Computed values

We ran PET-MAD, by classical dynamics on Cu2GeSeS2 (Cmc2_1) (temperature: 1200) and found that its mean α_L (300–1200 K) from uMLIP molecular dynamics is 17.5 ppm/°C.
When ordered Sr0.5Ca0.5P (P-62m) (temperature: 1200) is calculated with PET-MAD, by classical dynamics, the mean α_L (300–1200 K) from uMLIP molecular dynamics is 15.0 ppm/°C.